Simulation summary

## TaCl5/W(110), clean surface, molecular adsorption, coverage 0.88 nm⁻²
rev-vdW-DF2 results
remark: partly dissociated, with a bond stretched by over 18%; at best metastable, as a reacted form is lower in r2SCAN+rVV10
d_min(Ta_ads-W_surf): 2.60 angstrom